corundum V2O3 by optB88-vdW (remark: not the ground state) => N(E) within ~0.2 eV of EF 0.874 states/eV per atom, maximum site-projected spin moment 1.191 μB [experiment: ordered moment 1.2 μB (for V)]
TaNi3 in I4/mmm, No. 139, on the lattice of TaPd3 by revTPSS => N(E) within ~0.2 eV of EF 0.515 states/eV per atom, average band velocity magnitude at EF 3.517 10⁵ m/s, maximum site-projected spin moment 0.000 μB
NbTiO4 in Cmmm by PBE => N(E) within ~0.2 eV of EF 0.558 states/eV per atom
TaWS2Se2 in P-6m2 by optB88-vdW => N(E) within ~0.2 eV of EF 0.450 states/eV per atom
CuCd4As3 in P-6m2, No. 187, at 6 GPa by LDA => N(E) within ~0.2 eV of EF 0.355 states/eV per atom
KAgWCl6 in F-43m, No. 216 by WC => N(E) within ~0.2 eV of EF 0.798 states/eV per atom
delta-MoC by r²SCAN => N(E) within ~0.2 eV of EF 0.627 states/eV per atom, average band velocity magnitude at EF 6.018 10⁵ m/s
PdPt2Ni in Pmmm by optB88-vdW => N(E) within ~0.2 eV of EF 1.646 states/eV per atom, average band velocity magnitude at EF 2.594 10⁵ m/s, spin polarization around the Fermi energy -30.34 %, maximum site-projected spin moment 0.733 μB
ScTaInAs in Pmmn, No. 59 by PBEsol => N(E) within ~0.2 eV of EF 0.511 states/eV per atom
ZrMoN2 in P-3m1, +1.5% biaxial strain in the (11-20) plane, other dimensions held by PBE => N(E) within ~0.2 eV of EF 0.327 states/eV per atom, E(ε) − E(0) 10.63 meV/atom, average in-plane stress (tensile positive) 10.13 GPa
MoTiSe3Te, sheet, on the lattice of ZrTiSe3Te by WC => N(E) within ~0.2 eV of EF 0.700 states/eV per atom
δ′-NbN in P6_3/mmc, No. 194, -3% biaxial strain in the (10-10) plane, other dimensions held by revPBE => N(E) within ~0.2 eV of EF 0.189 states/eV per atom, average band velocity magnitude at EF 5.349 10⁵ m/s
Ba2RuTaO6 in Fm-3m, No. 225 by PBE => N(E) within ~0.2 eV of EF 0.345 states/eV per atom, spin polarization around the Fermi energy -82.79 %, maximum site-projected spin moment 0.737 μB
rock-salt TiN in Fm-3m, No. 225, +1.5% uniaxial strain along [001] by PBE => N(E) within ~0.2 eV of EF 0.433 states/eV per atom, average band velocity magnitude at EF 6.896 10⁵ m/s, E(ε) − E(0) 3.345 meV/atom, σ (uniaxial, tension positive) 7.306 GPa
NiCu5Al2 in R-3m, No. 166, -3% biaxial strain in the (11-20) plane by PBE => N(E) within ~0.2 eV of EF 0.307 states/eV per atom
IrCuAl3 in P3m1, -2.4% biaxial strain in the (10-10) plane by PBE => N(E) within ~0.2 eV of EF 0.206 states/eV per atom, E(ε) − E(0) 16.63 meV/atom, average in-plane stress (tensile positive) -7.157 GPa
LaCu2 in P6/mmm by rSCAN => N(E) within ~0.2 eV of EF 0.565 states/eV per atom, average band velocity magnitude at EF 5.891 10⁵ m/s
β-PtTi by PBEsol => N(E) within ~0.2 eV of EF 1.416 states/eV per atom, average band velocity magnitude at EF 3.930 10⁵ m/s, stiffness matrix element C11 170.2 GPa, stiffness matrix element C12 222.7 GPa, stiffness matrix element C44 56.36 GPa
TaMoB4 in Pmmm, No. 47 by PBEsol => N(E) within ~0.2 eV of EF 0.388 states/eV per atom
L10 NiZn by PBE => N(E) within ~0.2 eV of EF 0.310 states/eV per atom, average band velocity magnitude at EF 7.283 10⁵ m/s
CoAgCu in Imm2, at 6 GPa by LDA (remark: doubtful: the average over energy may be far from the value at the Fermi level itself, and can even change the other way) => N(E) within ~0.2 eV of EF 1.363 states/eV per atom
Co3Si2 in P-6m2 by AM05 => N(E) within ~0.2 eV of EF 1.003 states/eV per atom, spin polarization around the Fermi energy -20.88 %, maximum site-projected spin moment 0.357 μB
Ti2PtPdSi4 in Pm, No. 6, at 5 GPa by r²SCAN => N(E) within ~0.2 eV of EF 0.361 states/eV per atom
VPtS4 in P2/m, No. 10 by LDA => N(E) within ~0.2 eV of EF 0.438 states/eV per atom, spin polarization around the Fermi energy 71.45 %, maximum site-projected spin moment 0.945 μB
MnAl in Pm-3m, No. 221 by PBEsol => N(E) within ~0.2 eV of EF 1.000 states/eV per atom, average band velocity magnitude at EF 2.645 10⁵ m/s, spin polarization around the Fermi energy -81.96 %, maximum site-projected spin moment 1.798 μB, Drude ħω_p (rms average over x, y and z) 4.745 eV, orientationally averaged ρλ figure of merit 8.027 10⁻¹⁶ Ω m² [experiment: MnAl (τ, P4/mmm): ordered moment 1.94 μB (for Mn)]
Hf4Al2CN in P-3m1, No. 164, -2.4% biaxial strain in the (0001) plane by PBEsol => N(E) within ~0.2 eV of EF 0.347 states/eV per atom
ordered W0.25Mo0.75C in Pmm2, No. 25 by PBE => N(E) within ~0.2 eV of EF 0.206 states/eV per atom
RhPt in R-3m, No. 166 by PBEsol => N(E) within ~0.2 eV of EF 1.684 states/eV per atom, average band velocity magnitude at EF 4.353 10⁵ m/s
Hf2Ti2CN3 in Cm, No. 8, +1.6% biaxial strain in the (001) plane by PBE => N(E) within ~0.2 eV of EF 0.371 states/eV per atom, E(ε) − E(0) 8.955 meV/atom, average in-plane stress (tensile positive) 8.109 GPa
1T-PtSe2 in P-3m1 by PBE+D3(BJ) => N(E) within ~0.2 eV of EF 0.245 states/eV per atom, average band velocity magnitude at EF 4.599 10⁵ m/s, isotropic shear modulus μ (Hill approximation) 43.76 GPa, Young's modulus (Voigt–Reuss–Hill average) 108.7 GPa, stiffness matrix element C11 192.4 GPa, stiffness matrix element C12 61.76 GPa
face-centered cubic Ti by PBE => N(E) within ~0.2 eV of EF 1.726 states/eV per atom, average band velocity magnitude at EF 3.421 10⁵ m/s, isotropic shear modulus μ (Hill approximation) 33.61 GPa, Young's modulus (Voigt–Reuss–Hill average) 91.51 GPa, stiffness matrix element C11 129.8 GPa, stiffness matrix element C12 100.3 GPa [experiment: Ti (P63/mmc): shear modulus 44.8 GPa (polycrystal, annealed), Young's modulus 120 GPa (polycrystal, 99.4 wt.% purity)]
TaVC2 in P-6m2, No. 187, -1% uniaxial strain along [0001] by MS2 => N(E) within ~0.2 eV of EF 0.444 states/eV per atom